Simulation summary

compound, system, method, remark, ¹¹⁵In hyperfine tensor average (A_xx + A_yy + A_zz)/3 [MHz], smallest-magnitude eigenvalue of the In-115 hyperfine matrix [MHz], A_mid(¹¹⁵In) (hyperfine principal value of intermediate magnitude) [MHz], largest-magnitude eigenvalue of the In-115 hyperfine matrix [MHz]
amorphous InGaZnO₄ quenched at 270 K/ps, "In atom (neighbours O at 2.06, 2.07, 2.13, 2.16 and 2.24 Å; nearest metal Zn at 2.87 Å; 7.41 Å from the defect) at an O vacancy holding one H (charge 0; as H on metal; the missing O was bonded to 2 In and 2 Zn; nearest metals Zn at 1.7 Å, Zn at 1.7 Å, In at 2.7 Å, Ga at 3.0 Å and In at 3.2 Å)", r2SCAN meta-GGA, not checked against measurements; a learned potential made the glass; the structure isn't a minimum in HSE06; it may ionize in a larger cell; this method's Ga and In couplings were 30 to 70% too small in two measured radicals; the isotropic part lacks core polarization; this form is never the stable one in HSE06, 110, 107, 107, 118